Simulation summary

Within r2SCAN+D4, a sheet of Bi3Sb3S2Te7 (space group P1) (2-layer) is found to have an average electron effective mass of 0.24 m_e.
Y2RuIr3Si4 (space group P-4m2) was studied in HSE06, where its density of states within about 0.4 eV of the Fermi energy equals 0.379 states/eV per atom.
Within r2SCAN, a neutral vanadium-on-In antisite defect in V6MnIn (space group Pm-3) (calculated in a cell of 32 atoms) is found to have a density of states within about 0.4 eV of the Fermi energy of 0.937 states/eV per atom.
Within LAK, scandium orthoniobate (space group I41/a) is found to have a directionally averaged hole effective mass (harmonic mean) of 1.873 m_e.